Computed values

Crystal	Symmetry	Case	Theory	Remark	Result
FeNiB2	Pmn21	+0.75% uniaxial strain along [100]	CHGNet 0.3.0 (machine-learned potential)	-	strain energy per atom 0.236 meV atom⁻¹; longitudinal stress in uniaxial tension (+) or compression (−) 1.212 GPa
hcp Fe	P63/mmc	+2.25% biaxial strain in the (10-10) plane	EAM (force field)	-	strain energy per atom -26.76 meV atom⁻¹; mean in-plane normal stress in the tension-positive convention -0.265 GPa
tetragonal ZnPdTi2	P4/mmm, #123	ε_biax = -3% in the (001) plane, all other strains zero	PET-OMAD-S (machine-learned potential)	doubtful: it relaxed to a cell whose proportions differ from the given one's by over 8%	strain energy per atom 26.10 meV atom⁻¹; mean in-plane normal stress in the tension-positive convention -9.952 GPa
monoclinic NbTaP4	Cm, #8	ε_[100] = +2.4%, uniaxial	AM05	-	strain energy per atom 9.390 meV atom⁻¹; longitudinal stress in uniaxial tension (+) or compression (−) 8.087 GPa
rock-salt HfC	Fm-3m	+3% biaxial strain in the (110) plane	MACE-MPA-0 (machine-learned potential)	-	strain energy per atom 40.13 meV atom⁻¹; mean in-plane normal stress in the tension-positive convention 15.82 GPa
monoclinic Al4P3As	Cm, #8	+3.6% equibiaxial strain in (001)	GGA-PBE	-	strain energy per atom 23.39 meV atom⁻¹; mean in-plane normal stress in the tension-positive convention 4.713 GPa
T′-La2CuO4	I4/mmm	+2.25% shear strain between [100] and [001]	MACE-MPA-0 (machine-learned potential)	-	strain energy per atom 0.823 meV atom⁻¹; τ 0.798 GPa
orthorhombic NbTaSb2	Imm2, #44	+0.8% equibiaxial strain in (100)	GGA-PBEsol	-	strain energy per atom 0.869 meV atom⁻¹; mean in-plane normal stress in the tension-positive convention 1.030 GPa
monoclinic Zr2HfCo6Si6	C2/m, #12	+1.6% equibiaxial strain in (001)	CHGNet 0.3.0 (machine-learned potential)	-	strain energy per atom 3.537 meV atom⁻¹; mean in-plane normal stress in the tension-positive convention 2.574 GPa
GaAlN2	P4/mmm	-1.6% biaxial strain in the (001) plane	LDA	-	strain energy per atom 6.924 meV atom⁻¹; mean in-plane normal stress in the tension-positive convention -8.204 GPa
phenacite-type Ge3N4	-	-4.5% equibiaxial strain in (0001)	GGA-PBEsol	-	strain energy per atom 67.66 meV atom⁻¹; mean in-plane normal stress in the tension-positive convention -18.88 GPa
TiNbMo2	Imm2	+0.8% biaxial strain in the (001) plane	PET-OMat-S (machine-learned potential)	-	strain energy per atom 1.612 meV atom⁻¹; mean in-plane normal stress in the tension-positive convention 1.853 GPa
1T-SnSe2	-	ε_[11-20] = +1.5%, uniaxial	PET-OMat-S+D3(BJ) (machine-learned potential)	-	strain energy per atom 1.043 meV atom⁻¹; longitudinal stress in uniaxial tension (+) or compression (−) 0.757 GPa
CdTeMoO6	P-421m	-1% biaxial strain in the (001) plane	PET-MAD-S 1.6+D3(BJ) (machine-learned potential)	-	strain energy per atom 1.646 meV atom⁻¹; mean in-plane normal stress in the tension-positive convention -1.944 GPa
Heusler AlFe2V	-	ε_biax = +2% in the (110) plane, all other strains zero	SevenNet-l3i5 (machine-learned potential)	-	strain energy per atom 12.85 meV atom⁻¹; mean in-plane normal stress in the tension-positive convention 8.504 GPa
Al4Hf3C6	R-3m	+1.5% biaxial strain in the (0001) plane	PET-OMat-S (machine-learned potential)	-	strain energy per atom 7.689 meV atom⁻¹; mean in-plane normal stress in the tension-positive convention 6.658 GPa